First-principles data

Formula & Space group & Functional & ΔE$_f$ [eV atom⁻¹] \\
\hline
Pr$_3$Os$_4$Ge$_{13}$ & #223 & DFT-r2SCAN & -0.3 \\
CdAl3SiP5 & P21 & DFT-r2SCAN & -0.6 \\
Tc$_5$Ge$_3$ & #140 & DFT-r2SCAN & 0.0 \\
CdZn$_2$BeS$_4$ & #121 & r²SCAN+rVV10 & -1.0 \\
RbLiCa$_2$I$_6$ & #2 & r²SCAN+rVV10 & -1.7 \\
Hf$_2$Ta$_4$Al$_7$ & #166 & DFT-r2SCAN & -0.4 \\
Ca$_3$Sn$_2$GeTe$_6$ & #164 & HSE06+D3 & -1.0 \\
Co$_{12}$Al$_{11}$P & #12 & DFT-r2SCAN & -0.5 \\